Calculated properties

Task: estimate the r2SCAN+rVV10 result for Ca3TeO6 in P21/c.
Answer: density ρ 4.44 g/cm^3, E_hull (compound itself excluded from the hull) -75 meV/atom and cohesive energy (E_coh) 5.31 eV per atom

Q: What does r2SCAN+rVV10 give for cubic Ca3ZnO in Pm-3m?
A: The shear elastic modulus is 33 GPa and the elastic modulus is 81 GPa.

Task: estimate the the Bethe-Salpeter equation for an X-ray absorption spectrum (on r2SCAN's bands) result for tetragonal La2O2Te in I4/mmm.
Answer: σ_abs at the first O K-edge XAS peak (BSE) 1.72 Mb

Q: What does r2SCAN+rVV10 give for FeB-type ZrGe?
A: The width of the hyperbolic energy window is 0.00 eV, the C* (CIE L*C*h) is 3, the color coordinate L* is 74, the CIE a* is 2, the CIE 1976 colour parameter b* is 3 and the minimum plasma energy over polarizations is 2.43 eV.